Calculations on lithium metaphosphate in I-42d, #122 with DD-RSH-CAM yield a calculated band gap of 10.99 eV. Calculations on Cs2I5Br in Pm with DFT-HSE06 yield a calculated band gap of 2.95 eV.